First-principles data

At the GLLB-SC level, orthorhombic SrSn6N8 in Imm2 (remark: doubtful) shows a harmonic mean of the directional hole effective masses of 2.816 mₑ.
At the GFN1-xTB (tight binding) level, Nb2WMoSe8 in Pmm2 (+0.5% biaxial strain in the (010) plane) shows a mean atomic volume of 18.7 A^3/atom.